Q: What does r2SCAN+D3(BJ) give for a sheet of ZrS2Br2 (C2/m) (2 layers)?
A: The ionization energy is 6.4 eV.

Q: What does LDA give for the (010) surface of Mg2CdZnSe4 (Cm) (4.2 Å film)?
A: The ionization energy is 6.4 eV.